Computed values

Within RPBE, a (100) slab of CuZrSiAs (P4/nmm, #129) (slab thickness = 5.5 Å) (remark: doubtful: it includes the strain energy of another functional's geometry) is found to have a γ_surf of 1.55 J m-2. A (11-20) slab of VN (P63mc, #186) (slab thickness = 4.5 Å) was studied in GGA-PBEsol, where its γ_surf equals 1.59 J m-2. A (11-20) slab of MoTiC2 (R-3m, #166) (slab thickness = 6.1 Å) was studied in SevenNet-0 (machine-learned potential), where its γ_surf equals 2.69 J m-2. Within SevenNet-0 (machine-learned potential), the (100) surface of TiSiO4 (Cmmm) (6.2 Å film) is found to have a γ_surf of 0.38 J m-2. Within PBE+D3(BJ), a (010) slab of AlGaN2 (Pmc21, #26) (slab thickness = 10.9 Å) (remark: doubtful: it includes the strain energy of another functional's geometry) is found to have a γ_surf of 2.08 J m-2. Within GGA-PBE, a (001) slab of NiPdSi2 (P21, #4) (slab thickness = 9.3 Å) (remark: doubtful: it includes the strain energy of another functional's geometry) is found to have a γ_surf of 0.60 J m-2. The (001) surface of rutile WO2 (P42/mnm) (9.3 Å film) was studied in LDA (remark: doubtful: it includes the strain energy of another functional's geometry), where its γ_surf equals 2.07 J m-2. Within MEAM (force field), a (110) slab of rock-salt NbC (Fm-3m, #225) (slab thickness = 11.0 Å) is found to have a γ_surf of 2.66 J m-2. In the lab, NbC (Fm-3m) shows a mean surface energy of 2.35 J/m². Within PET-OMat-S+D3(BJ) (machine-learned potential), a (110) slab of chalcopyrite-type ZnGeP2 (slab thickness = 5.8 Å) is found to have a γ_surf of 1.05 J m-2. A (001) slab of SnZnO3 (C2/m, #12) (slab thickness = 22.9 Å) was studied in WC (remark: doubtful: it includes the strain energy of another functional's geometry), where its γ_surf equals 0.96 J m-2. Within r2SCAN+rVV10, the (11-20) surface of C2Si (P3m1) (8.8 Å film) is found to have a γ_surf of 2.56 J m-2. The (001) surface of HfGeO4 (I41/a) (5.3 Å film) was studied in SevenNet-l3i5+D3(BJ) (machine-learned potential), where its γ_surf equals 1.21 J m-2. Within LDA, the (0001) surface of corundum-type Ti2O3 (R-3c) (7.0 Å film) (remark: doubtful: it includes the strain energy of another functional's geometry) is found to have a γ_surf of 1.98 J m-2. A (111) slab of Cu2O (Pn-3m, #224) (slab thickness = 5.0 Å) was studied in GGA-PBE, where its γ_surf equals 0.73 J m-2. Within GGA-PBE, a (110) slab of B3 MgO (slab thickness = 4.9 Å) is found to have a γ_surf of 1.34 J m-2. Measurements on MgO (Fm-3m) find a mean surface energy of 1.2 J/m² (approximate experimental value). Within GGA-PBEsol, a (11-20) slab of NbHfCN (P3m1, #156) (slab thickness = 7.7 Å) is found to have a γ_surf of 3.43 J m-2. A (100) slab of ZrO2 (C2/m, #12) (slab thickness = 12.6 Å) was studied in r²SCAN, where its γ_surf equals 0.98 J m-2. In the lab, ZrO2 (amorphous) shows a mean surface energy of 0.5 J/m² (surface in air, drop solution calorimetry). The (010) surface of SnGeSeTe (R3m) (8.4 Å film) was studied in GGA-PBEsol, where its γ_surf equals 0.32 J m-2. A (001) slab of NbTaMgO6 (P-421m, #113) (slab thickness = 9.2 Å) was studied in WC (remark: doubtful: it includes the strain energy of another functional's geometry), where its γ_surf equals 2.15 J m-2. Within GGA-PBEsol, a (11-20) slab of SnZnN2 (R3m, #160) (slab thickness = 8.5 Å) (remark: doubtful: it includes the strain energy of another functional's geometry) is found to have a γ_surf of 1.45 J m-2. A (001) slab of Zr3CN2 (Immm, #71) (slab thickness = 9.8 Å) was studied in GGA-PBEsol, where its γ_surf equals 2.69 J m-2. The (0001) surface of α-quartz GeO2 (P3221) (5.7 Å film) was studied in GGA-PBEsol, where its γ_surf equals 1.77 J m-2. A (110) slab of CsCl-type AlRu (slab thickness = 12.7 Å) was studied in GGA-PBE, where its γ_surf equals 2.27 J m-2. Within LDA, a (110) slab of CdAuSb (F-43m, #216) (slab thickness = 9.4 Å) is found to have a γ_surf of 0.83 J m-2. A (0001) slab of Al2S3 (R-3c, #167) (slab thickness = 10.9 Å) was studied in LDA (remark: doubtful: it includes the strain energy of another functional's geometry), where its γ_surf equals 0.38 J m-2. Within GGA-PBE, a (111) slab of bcc Ta (slab thickness = 9.6 Å) is found to have a γ_surf of 2.74 J m-2. In experiments on Ta (Im-3m), the mean surface energy is 2.5 J/m² (solid-vapor, at the melting point). Within LDA, a (11-20) slab of B3PAsSb (P3m1, #156) (slab thickness = 3.4 Å) is found to have a γ_surf of 1.17 J m-2. Within r²SCAN, a (001) slab of NaCl-type ScSe (slab thickness = 21.6 Å) (remark: doubtful: it includes the strain energy of another functional's geometry) is found to have a γ_surf of 0.35 J m-2. Within RPBE, a (0001) slab of hcp Li (slab thickness = 12.7 Å) is found to have a γ_surf of 0.54 J m-2. A (11-20) slab of GeSi3C3Sn (P3m1, #156) (slab thickness = 5.1 Å) was studied in GGA-PBE, where its γ_surf equals 1.01 J m-2. A (010) slab of Mo3NbTaTi (Cmm2, #35) (slab thickness = 6.8 Å) was studied in GGA-PBE (remark: doubtful: it includes the strain energy of another functional's geometry), where its γ_surf equals 2.52 J m-2. Within GGA-PBE, a (110) slab of bcc Mo (slab thickness = 6.7 Å) is found to have a γ_surf of 2.96 J m-2. Measurements on Mo (Im-3m) find a mean surface energy of 1.96 J/m² (solid-vapor, at the melting point).